Computed values

Formula & Space group & System & Functional & ΔH_f [eV atom⁻¹] & expt. \\
\hline
tantalum vanadium carbide Ta2VC3 & P-3m1 & - & DFT (PBEsol) & -0.58 & - \\
Ti2SeTe3 & P21/m & - & r2SCAN+D3(BJ) & -0.94 & - \\
cubic barium tin oxide & Pm-3m & initial space group P4mm & MACE-MPA-0 (machine-learned potential) & -2.33 & - \\
barium neodymium iron oxide Ba2Nd2Fe4O11 & Cmmm & - & PBE+U & -2.59 & - \\
lithium iron tin oxide LiFeSnO4 & I-4m2 & - & DFT (PBE) & -1.56 & - \\
Al3PAs2 & I-4m2 & - & PET-OMAD-S (machine-learned potential) & -0.47 & - \\
BeLa2Sb2Te & P-6m2 & - & r2SCAN+rVV10 & -0.78 & - \\
α-stannous oxide & - & relaxed from Cmce & rev-vdW-DF2 & -1.45 & formation enthalpy -286 kJ/mol, or -1.48 eV/atom (tetragonal) \\